DFT results

RbNa3Mg4F12 (space group Im-3m)
functional: SevenNet-0 (machine-learned potential)
remark: doubtful: the cell and its end members may not have kept one structure
energy of mixing from RbMgF3 and NaMgF3 in the Pm-3m structure: 1.974 meV/atom